{"compound": "LaAu6Al3", "space_group": "P1", "method": "r2SCAN", "states at the Fermi level per eV per atom of its element (La 5d)": 0.65, "states at the Fermi level per eV per atom of its element (La 4f)": 0.083, "states at the Fermi level per eV per atom of its element (Au 5d)": 0.062, "states at the Fermi level per eV per atom of its element (Al 3p)": 0.31}
{"compound": "Al3Ga8Ca3", "space_group": "Immm", "method": "r2SCAN", "states at the Fermi level per eV per atom of its element (Ca 3d)": 0.28, "states at the Fermi level per eV per atom of its element (Ga 4s)": 0.059, "states at the Fermi level per eV per atom of its element (Ga 4p)": 0.24, "states at the Fermi level per eV per atom of its element (Al 3p)": 0.20}